## triclinic MnSc2VO6 (space group P1)
r2SCAN+U results
shear modulus: 73.7 GPa
Young's modulus: 194 GPa
Poisson ratio: 0.31
density: 4.35 g/cm³
hydrostatic bulk modulus: 169 GPa
universal anisotropy index: 0.21